Computed values

Au4Cu5Zn [C2/m], (010) surface, 7.7 Å film by DFT-r2SCAN -> workfunction 4.71 eV
Al5Ni4Ru [No. 12], (100) facet, 5.9 Å film by HISS -> workfunction 4.26 eV
Al6Co5Ni [No. 10], (100) facet, 18.0 Å film by SG4 -> workfunction 4.83 eV
O8U3 [No. 65], (100) facet, 3.5 Å film by DFT-PBEsol (remark: doubtful) -> workfunction 4.51 eV
TaV5W6, (001) film, about 13 Å thick ({110} on the underlying cubic axes), with Ti for the outermost V by DFT-PBEsol -> workfunction 4.82 eV
CaCuGe2Pt [No. 119], (100) facet, 4.2 Å film by DFT-HSE06 -> workfunction 3.81 eV
Mo9Ta2 [No. 2], (001) facet, 13.6 Å film by DFT-HSE06 -> workfunction 3.74 eV
Mg2LaZn2, (100) film, about 9 Å thick (on the ordered crystal's own axes), with Sc for the outermost La by LDA+SOC -> workfunction 3.75 eV
La3Sb2Sn [No. 71], (100) facet, 9.0 Å film by DFT-r2SCAN (remark: doubtful) -> workfunction 3.65 eV
CeGe2Ir2 [No. 129], (100) facet, 8.4 Å film by DFT-r2SCAN (remark: doubtful) -> workfunction 4.27 eV
Tm, film with its surfaces parallel to the (001) planes, about 8 Å thick, with Y for the outermost Tm by PBEsol+U (remark: doubtful) -> workfunction 2.89 eV
Fe5Co3Pd2 [P4/mmm], (101) surface, 10.8 Å film by DFT-r2SCAN -> workfunction 4.08 eV
AgAl4Ge2La [No. 166], (10-10) facet, 3.7 Å film by DFT-r2SCAN -> workfunction 4.30 eV
Mo6Nb5Ti [No. 71], (001) facet, 20.3 Å film by DFT-r2SCAN -> workfunction 4.58 eV
Sc2TiZn3 [No. 123], (110) facet, 9.1 Å film by vdW-DF-cx -> workfunction 3.95 eV
Ni2RhSc3Sn3 [No. 189], (10-10) facet, 12.6 Å film by r2SCAN+rVV10 -> workfunction 3.86 eV
CrCu8 [No. 139], (001) facet, 3.6 Å film by DFT-r2SCAN -> workfunction 4.53 eV
TeZr2 [No. 12], (100) facet, 22.8 Å film by DFT-HSE06 -> workfunction 4.04 eV
BaCaFeN2 [C2/m], (010) surface, 9.9 Å film by DFT-r2SCAN (remark: not the ground state) -> workfunction 2.62 eV
TaNbC2 [R3m], (11-20) surface, 4.6 Å film by DFT-HSE06 -> workfunction 3.82 eV
CoNiP4W2 [No. 164], (10-10) facet, 8.6 Å film by DFT-HSE06 -> workfunction 5.10 eV
FeSbSe [P21/c], (001) surface, 11.3 Å film by DFT-r2SCAN (remark: doubtful) -> workfunction 4.51 eV
AgAl4Cu2 [No. 107], (100) facet, 5.5 Å film by DFT-HSE06 (remark: doubtful: the cells may differ in a second way, such as a distortion that only some of them made, so their differences needn't come from the stated change) -> workfunction 3.93 eV
Ir4Rh [I4/m], (110) surface, 4.3 Å film by DFT-r2SCAN -> workfunction 5.15 eV
MgTaPt2 [P4/mmm], (110) surface, 10.1 Å film by DFT-r2SCAN -> workfunction 4.51 eV
Al4CoCu5 [No. 12], (010) facet, 5.9 Å film by DFT-r2SCAN -> workfunction 4.66 eV
Co3FePd2 [No. 156], (11-20) facet, 3.9 Å film by DFT (LDA) -> workfunction 4.72 eV
CuGa2Ru [No. 123], (110) facet, 8.8 Å film by TM -> workfunction 4.73 eV
AlAuLiSc [No. 216], (110) facet, 6.8 Å film by N12-SX -> workfunction 3.13 eV
Au2Zn4Zr3 [No. 12], (001) facet, 21.0 Å film by DFT-r2SCAN -> workfunction 4.20 eV
CrNiP2Sr [No. 119], (100) facet, 11.4 Å film by DFT (LDA) -> workfunction 3.81 eV
Co4GaSe8 [No. 216], (001) facet, 10.0 Å film by DFT-r2SCAN -> workfunction 5.39 eV